Computed values

With DFT (PBEsol), we obtain for Hf6N (P-31m) a formation energy from the elements of -0.58 eV per atom.
With the study of a defect (r²SCAN, against HSE06's band edges, with one trapped carrier's self-interaction removed), we obtain for interstitial Mg in AlTaO4 (C2/m) a ΔEf of the defect at midgap under optimal growth conditions for its formation of -0.56 eV and an interstitial formation energy at mid-gap (elemental reference) of -2.56 eV.
With a hydrogen-like model (on r²SCAN+rVV10's band mass), we obtain for F replacing O in LaBiOSe2 (P4/nmm) (remark: a hydrogen-like estimate) a donor ionisation energy EC − ED calculated with HSE06 of 0.00 eV and a HSE06 ionization energy of the deepest defect level, measured from the nearer band edge of 0.00 eV.
Calculations on Mn3WO6 (R-3) with r²SCAN+U yield a ρ_calc of 6.18 g/cc and a formation energy ΔEcp relative to the most competing phases of 14 meV atom⁻¹.
With RPBE, we obtain for the (01-11) surface of GeTe2 (P-3m1) a H adsorption energy (RPBE) of 0.28 eV.
With PBE0, we obtain for FeAl31O48 (R3) a volume per atom of 8.5 A^3/atom.
With RPBE, we obtain for the (001) surface of Ca5Pd2Sb (I4/mcm) a ΔE_ads of undissociated H2S at the RPBE level of -0.37 eV.
With RPBE, we obtain for a Zr4Zn2O(31-1) slab (C2/m) a C adsorption energy (RPBE) of 0.59 eV.